Simulation summary

formula & system & theory & remark & result \\
\hline
clean Ge(111)-2×2 with adatoms & reaction SiH3CH3(g) → SiH3* + CH3* (dissociative adsorption; SiH3 goes to the Ge rest atom and CH3 to the Ge adatom) at an adatom and the nearest rest atom (bare Ge and bare Ge), 1.66 nm² cell & transition-state theory on HSE06-D3(BJ)//r²SCAN+rVV10 & r2SCAN+rVV10 missed its lab check on barriers & common logarithm of the barrier-crossing frequency per free site, in s⁻¹, from the gas at 1 Torr and 300 °C -9.2; common logarithm of the barrier-crossing frequency per free site, in s⁻¹, from the gas at 1 Torr and 400 °C -7.6; common logarithm of the barrier-crossing frequency per free site, in s⁻¹, from the gas at 1 Torr and 500 °C -6.4; log10 of the surface reaction rate constant in s⁻¹, starting from the adsorbed state, at 300 °C -3.2; log10 of the surface reaction rate constant in s⁻¹, starting from the adsorbed state, at 400 °C -1.1; log10 of the surface reaction rate constant in s⁻¹, starting from the adsorbed state, at 500 °C 0.4 \\
GaN(10-10) with all outermost Ga and N atoms singly capped by F and H respectively & etch step *GaF + HCl(g) → *GaF-Cl + H (on 1 N) (HCl splitting its H-Cl bond), 0.99 nm² cell & transition-state theory on r²SCAN+rVV10 & not checked against measurements & log10 of the elementary-step rate per free surface site in s⁻¹ from the gas at p = 1 Torr and T = 25 °C -30.6; log10 of the elementary-step rate per free surface site in s⁻¹ from the gas at p = 1 Torr and T = 250 °C -16.5; log10 of the elementary-step rate per free surface site in s⁻¹ from the gas at p = 1 Torr and T = 600 °C -8.8; log10 k (k in s⁻¹, reaction from the adsorbed state, 25 °C) -29.1; log10 k (k in s⁻¹, reaction from the adsorbed state, 250 °C) -11.7; log10 k (k in s⁻¹, reaction from the adsorbed state, 600 °C) -2.5 \\
a-Si$_2$N$_2$O (1.7 NH$_2$ nm⁻², 3.4 OH nm⁻², 3.4 NH nm⁻²) & etch step (*N)(*O)2Si(NH2) + HCl(g) → (*O)2SiCl(NH2) + *NH (HCl breaking the Si-N back bond), at the Si that starts bonded to O at 1.63, O at 1.64, N at 1.71 and N at 1.72 Å, whose 1.72 Å bond breaks, 1.18 nm² cell & transition-state theory on HSE06-D3(BJ)//r²SCAN+rVV10 & r2SCAN+rVV10 missed its lab check on barriers; its edge-sharing tetrahedra may be unusually reactive; one patch of a glass that a learned potential made; one site of one small amorphous model; the surface is metastable, as it has a lower form & log10 of the elementary-step rate per free surface site in s⁻¹ from the gas at p = 1 Torr and T = 250 °C -3.8; log10 of the elementary-step rate per free surface site in s⁻¹ from the gas at p = 1 Torr and T = 600 °C -1.3 \\
unpassivated In$_{0.5}$Ga$_{0.5}$As(110) surface & etch step CH3Cl(g) → CH3 (on 1 As) + Cl (on 1 In) (CH3Cl breaking its C-Cl bond), 1.46 nm² cell & transition-state theory on HSE06-D3(BJ)//r²SCAN+rVV10 & not checked against measurements; the alloy is an ordered stand-in & log10 of the elementary-step rate per free surface site in s⁻¹ from the gas at p = 1 Torr and T = 25 °C -0.9; log10 of the elementary-step rate per free surface site in s⁻¹ from the gas at p = 1 Torr and T = 250 °C 0.4; log10 of the elementary-step rate per free surface site in s⁻¹ from the gas at p = 1 Torr and T = 600 °C 1.3; log10 k (k in s⁻¹, reaction from the adsorbed state, 25 °C) -0.4; log10 k (k in s⁻¹, reaction from the adsorbed state, 250 °C) 4.9; log10 k (k in s⁻¹, reaction from the adsorbed state, 600 °C) 7.7 \\